* O4 Si1 Zr1 (space group I41/amd, #141), lithium-on-silicon substitution: DFT (r2SCAN) (remark: this charge state isn't settled) distance between Li and its nearest neighbor O in the +3 charge state 1.78 Å, displacement of Li from the lattice site in charge state +3 1.83 Å, distance between Li and its nearest neighbor O in the +2 charge state 1.77 Å, displacement of Li from the lattice site in charge state +2 1.88 Å, distance between Li and its nearest neighbor O in the +1 charge state 1.75 Å, displacement of Li from the lattice site in charge state +1 1.76 Å